When randomly placed W atoms on Si sites in WSi2 [I4/mmm] (12.2 per 100 lattice sites, or 18% of the Si sites, atoms at rest, averaged over directions) is calculated with r²SCAN + Kubo-Greenwood on PBEsol geometries (remark: not checked against measurements; the true value may be far higher, owing to localization; the host has few or slow carriers, so it may be off severalfold; spin-orbit coupling, which is left out, would probably raise it; a cell changed shape, which a film might not allow), the residual electrical resistivity is 317 μΩ·cm and the ρ_res/c (c = defect concentration) is 26 μΩ cm per % of sites. When randomly placed interstitial H atoms in ScAl3 [Pm-3m] (2.9 defects per 100 lattice sites, starting position selected by DFT screening, no phonons, orientationally averaged) is calculated with PBEsol + Kubo-Greenwood (remark: not checked against measurements; the extrapolation to zero broadening is over 20% unsure; the interstitials may not be on their most stable site; another site could change it twofold or more), the residual electrical resistivity is 5.6 μΩ·cm and the ρ_res/c (c = defect concentration) is 1.9 μΩ cm per % of sites. When amorphous LiAl (melt-quenched, atoms at rest) is calculated with LDA + Kubo-Greenwood on PBEsol geometries (remark: the same calculation in r2SCAN missed its lab check on glasses; a learned potential made the glass), the residual electrical resistivity is 138 μΩ·cm. We ran LDA + Kubo-Greenwood on PBEsol geometries on antisite disorder in AlIr [Pm-3m] (degree of long-range order η = 0.75, 1 for perfect order, 0 for a random alloy, no lattice vibrations, isotropic average) (remark: not checked against measurements; spin-orbit coupling, which is left out, would probably raise it; a cell changed shape, which a film might not allow) and found that its residual electrical resistivity is 213 μΩ·cm. When randomly placed Zr vacancies in Al3Zr [I4/mmm] (D023 structure, 12.0 per 100 lattice sites, or 48% of the Zr sites, atoms at rest, averaged over directions) is calculated with PBEsol + Kubo-Greenwood (remark: not checked against measurements; a cell changed shape, which a film might not allow), the residual electrical resistivity is 140 μΩ·cm and the ρ_res/c (c = defect concentration) is 12 μΩ cm per % of sites. When amorphous Al3Hf (melt-quenched, atoms at rest) is calculated with PBEsol + Kubo-Greenwood (remark: the same calculation in r2SCAN missed its lab check on glasses; a learned potential made the glass), the residual electrical resistivity is 134 μΩ·cm. When randomly placed Al atoms on Ni sites in Ni2Al3 [P-3m1] (12.0 per 100 lattice sites, or 30% of the Ni sites, atoms at rest, averaged over directions) is calculated with PBEsol + Kubo-Greenwood (remark: not checked against measurements; many defects may have changed form on relaxing), the residual electrical resistivity is 72.0 μΩ·cm and the ρ_res/c (c = defect concentration) is 6.0 μΩ cm per % of sites. When randomly placed Cu atoms on Al sites in RhAl [Pm-3m] (11.8 per 100 lattice sites, or 24% of the Al sites, atoms at rest, averaged over directions) is calculated with r²SCAN + Kubo-Greenwood on PBEsol geometries (remark: not checked against measurements), the residual electrical resistivity is 36.8 μΩ·cm and the ρ_res/c (c = defect concentration) is 3.1 μΩ cm per % of sites.